Computed values

DFT (r2SCAN) predicts that monoclinic FeRuTe₄ (space group P2/m) has a V/N of 22 Å3/atom.
DFT (r2SCAN) gives triclinic Cs₃CuCoO₅ (space group P1) a V/N of 22 Å3/atom.
hybrid DFT (HSE06) predicts that monoclinic Ba₂SbCl (space group P2₁/c) has a calculated smallest direct gap of 2.04 eV.
hybrid DFT (HSE06) gives hexagonal ordered GaSe₀.₅S₀.₅ (space group P6₃mc) a calculated smallest direct gap of 2.25 eV.